Experiment gives Cu on SiC a work of adhesion of 0.344 J/m² (ceramic, 1408 K, liquid metal, SiC hot-pressed with small B4C addition). Within r2SCAN+rVV10, Cu (111)/4H-structured SiC (11−20) (remark: this method failed its lab check) is found to have a work of separation of 2.67 J/m2, a W_adh (upper limit 2 × metal surface energy) of 2.67 J/m2 and a contact angle (CA) of 64 °.

Ti (0001)/C-ended Ti3AlC (111) was studied in r2SCAN+rVV10, where its work of separation equals 5.15 J/m2, its W_adh (upper limit 2 × metal surface energy) equals 4.81 J/m2, its contact angle (CA) equals 0 ° and its equilibrium interfacial distance d0 equals 1.15 angstrom.